| Compound | Space group | Case | Method | Result |
|---|---|---|---|---|
| TiNi4 | I4/m | (110) facet, 11.9 Å film | HSE12s | theoretical band gap 0.00 eV |
| Pb4SnSe4Te | Cm | - | r2SCAN meta-GGA | mean atomic volume 30.0 Å^3/atom |